At the PBE+D3(BJ) level, PTaBr8 (P2/m) (remark: without LO-TO splitting) shows a maximum zone-center phonon frequency (no LO-TO splitting) of 257 1/cm.
According to r²SCAN, Ba2HfNbO6 (P4/mmm) (remark: without LO-TO splitting) has a maximum zone-center phonon frequency (no LO-TO splitting) of 676 1/cm.
At the GGA-PBEsol level, Na$_{2}$SrCdSb$_{2}$ (Pmc2$_{1}$) (remark: without LO-TO splitting) shows a maximum zone-center phonon frequency (no LO-TO splitting) of 189 1/cm.
According to r2SCAN+SOC, Be2Ta (Fd-3m) (remark: without LO-TO splitting) has a maximum zone-center phonon frequency (no LO-TO splitting) of 659 1/cm.
According to GGA-PBEsol, ordered InAs$_{0.5}$P$_{0.5}$ (P$\bar{4}$m2) (+2.4% equibiaxial strain in (001), other strain components zero) (remark: without LO-TO splitting) has a maximum zone-center phonon frequency (no LO-TO splitting) of 275 1/cm.
According to DFT-LDA, Mg4SeTe3 (P3m1) (-1.5% biaxial strain in the (0001) plane) (remark: without LO-TO splitting) has a maximum zone-center phonon frequency (no LO-TO splitting) of 316 1/cm.
According to PET-MAD-S 1.6 (machine-learned potential), HfWO$_{5}$ (Pm) (remark: without LO-TO splitting) has a maximum zone-center phonon frequency (no LO-TO splitting) of 914 1/cm.
According to GGA-PBEsol, alpha-rhombohedral boron (uniaxial strain ε = -0.75% along [1$\bar{1}$00]) (remark: without LO-TO splitting) has a maximum zone-center phonon frequency (no LO-TO splitting) of 1189 1/cm.
According to MACE-MPA-0 (machine-learned potential), InAlO3 (R32) (remark: without LO-TO splitting) has a maximum zone-center phonon frequency (no LO-TO splitting) of 654 1/cm.
According to CHGNet 0.3.0 (machine-learned potential), BaCoCO$_{2}$ (P4/mmm) (remark: without LO-TO splitting) has a maximum zone-center phonon frequency (no LO-TO splitting) of 403 1/cm.
At the PET-OMat-S (machine-learned potential) level, AgBi$_{2}$ (Cmcm) (remark: without LO-TO splitting) shows a maximum zone-center phonon frequency (no LO-TO splitting) of 97 1/cm.
At the SevenNet-0 (machine-learned potential) level, MnNi$_{2}$Sb (P6$_{3}$/mmc) (remark: without LO-TO splitting) shows a maximum zone-center phonon frequency (no LO-TO splitting) of 189 1/cm.